{"formula": "ordered Hf0.75Zr0.25N(010) slab", "sg": "C2/m", "case": "8.0 Å film", "xc": "DFT-LDA", "remark": "doubtful: it includes the strain energy of another functional's geometry", "surface energy σ [J m⁻²]": 3.41}
{"formula": "TiIrSi2(100) slab", "sg": "Pmn21", "case": "7.9 Å film", "xc": "r²SCAN", "remark": "doubtful: it includes the strain energy of another functional's geometry", "surface energy σ [J m⁻²]": 1.40}